Simulation summary

Crystal	Functional	Remark	Result
LiH(100)/LuNiSb(100)	r2SCAN+rVV10 with HSE06 band edges	-	hole barrier from LiH into LuNiSb -2.78 eV; electron barrier from LuNiSb into LiH 0.84 eV
NiPS3(001)/Ta2O5(100)	r2SCAN+rVV10 with HSE06 band edges	-	hole barrier from NiPS3 into Ta2O5 2.11 eV; electron barrier from Ta2O5 into NiPS3 0.42 eV
PbSe(100)/tetragonal GeO2(100)	r2SCAN+rVV10 with HSE06 band edges	-	hole barrier from PbSe into GeO2 4.10 eV
I-42d CuBSe2(101) on Pna21 CdP2(100)	r2SCAN+rVV10 with HSE06 band edges	-	hole barrier from CuBSe2 into CdP2 0.35 eV; electron barrier from CdP2 into CuBSe2 0.58 eV
AlP(110)/SrN6(001)	r2SCAN+rVV10 with HSE06 band edges	-	hole barrier from AlP into SrN6 2.28 eV; electron barrier from SrN6 into AlP -0.37 eV
BeSe(110)/CuAlS2(110)	r2SCAN+rVV10 with dielectric-dependent hybrid r2SCAN band edges	-	hole barrier from BeSe into CuAlS2 -0.34 eV
InAs(100)/cubic CdSe(100), coincidence cell 3	r2SCAN+rVV10	-	hole barrier from InAs into CdSe 0.45 eV
SiC(110) (F-43m)/ZnRh2O4(110)	r2SCAN+rVV10 with HSE06 band edges	-	hole barrier from SiC into ZnRh2O4 0.60 eV; electron barrier from ZnRh2O4 into SiC -0.11 eV
cubic GeTe(100)/CrN(100)	r2SCAN+rVV10 with HSE06 band edges	-	hole barrier from GeTe into CrN 0.66 eV; electron barrier from CrN into GeTe -0.68 eV
AlGaAs2(112) [zincblende (110)]/BiFeO3(11-20)	r2SCAN+rVV10 with HSE06 band edges	-	hole barrier from AlGaAs2 into BiFeO3 2.08 eV; electron barrier from BiFeO3 into AlGaAs2 0.45 eV
CrN(100)/InP(100)	r2SCAN+rVV10 with HSE06 band edges	-	hole barrier from CrN into InP -0.04 eV; electron barrier from InP into CrN 0.19 eV
SnSe2(0001)/Te(10-10)	r2SCAN+rVV10 with HSE06 band edges	-	hole barrier from SnSe2 into Te -1.28 eV; electron barrier from Te into SnSe2 -0.42 eV
I-42d ZnSiAs2(100) on Fd-3m Ge(100), fit 3	r2SCAN+rVV10	this method missed its lab check	hole barrier from ZnSiAs2 into Ge -0.36 eV; electron barrier from Ge into ZnSiAs2 0.60 eV
R-3c AlF3(01-12) on Fd-3m Lu2Ti2O7(100)	r2SCAN+rVV10 with HSE06 band edges	-	hole barrier from AlF3 into Lu2Ti2O7 -4.95 eV; electron barrier from Lu2Ti2O7 into AlF3 1.52 eV
GaSb(110)/RbLaSe2(10-14)	r2SCAN+rVV10 with HSE06 band edges	-	hole barrier from GaSb into RbLaSe2 1.41 eV; electron barrier from RbLaSe2 into GaSb -0.85 eV
R-3m B(11-20) on Fm-3m HfO2(110)	r2SCAN+rVV10 with HSE06 band edges	-	hole barrier from B into HfO2 3.49 eV; electron barrier from HfO2 into B 0.11 eV
VFeSb(110)/Ca3SnO(110)	r2SCAN+rVV10 with HSE06 band edges	-	hole barrier from VFeSb into Ca3SnO -0.92 eV; electron barrier from Ca3SnO into VFeSb 0.29 eV
hexagonal CdS(0001)A/rhombohedral Ga2O3(0001)	r2SCAN+rVV10 with HSE06 band edges	-	hole barrier from CdS into Ga2O3 1.46 eV; electron barrier from Ga2O3 into CdS -0.98 eV
Bi2O2Se(103)/Ga2AsP(100) [zincblende (110)]	r2SCAN+rVV10 with HSE06 band edges	-	hole barrier from Bi2O2Se into Ga2AsP -0.80 eV
ZnO(11-20)/Na3As(0001)	r2SCAN+rVV10 with HSE06 band edges	-	hole barrier from ZnO into Na3As -2.36 eV; electron barrier from Na3As into ZnO -0.56 eV
Rb2PtCl6(110)/Ag3PS4(100)	r2SCAN+rVV10 with HSE06 band edges	-	hole barrier from Rb2PtCl6 into Ag3PS4 -2.11 eV; electron barrier from Ag3PS4 into Rb2PtCl6 -1.39 eV
Ta2O5(100)/cubic LaAlO3(110)	r2SCAN+rVV10 with HSE06 band edges	-	hole barrier from Ta2O5 into LaAlO3 -0.21 eV; electron barrier from LaAlO3 into Ta2O5 -0.39 eV
BeSiN2(100)/NbO2(100)	r2SCAN+rVV10 with HSE06 band edges	-	hole barrier from BeSiN2 into NbO2 -1.71 eV; electron barrier from NbO2 into BeSiN2 3.28 eV
MgF2(110)/tetragonal HfO2(100)	r2SCAN+rVV10 with HSE06 band edges	-	hole barrier from MgF2 into HfO2 -2.95 eV; electron barrier from HfO2 into MgF2 0.38 eV